DFT results

## BaSrSbCl (R3m, No. 160)
GLLB-SC results
mean electron effective mass: 0.47 m_e

## La2BiO2 (I4/mmm)
PET-OMAD-S (machine-learned potential) results
remark: without LO-TO splitting
highest zone-center phonon frequency: 451 cm-1